Computed values

Zr2SSeTe2 in Pm, monoclinic by r²SCAN+D3(BJ) -> cell volume per atom 27.6 A^3/atom